First-principles data

Formula & System & Theory & Result \\
\hline
bare, unpassivated (101) surface of the anatase polymorph of TiO$_{2}$ & surface Ti atom (bonded to 5 O, and to F of the adsorbate; 0.9 Å below the adsorbate-free surface's top heavy atom) beside intact adsorbed octafluorocyclobutane, coverage 0.86 per nm² & r2SCAN+rVV10 & shortest Ti–O bond length 1.78 Å; distance from Ti to its farthest bonded O neighbor 2.02 Å; Ti(surface)-F(adsorbate) bond distance 2.44 Å \\
bare CoSi2(111), ending in a Si-Co-Si trilayer & Ti atom (bonded to 4 O, and to Co of the surface) of intact adsorbed Ti(OMe)4, coverage 0.91 per nm² & r2SCAN+rVV10 & shortest Ti–O bond length 1.83 Å; distance from Ti to its farthest bonded O neighbor 1.96 Å; r(Ti_ads–Co_surf) 2.48 Å; z − z(top heavy atom of the adsorbate-free surface) 1.8 Å \\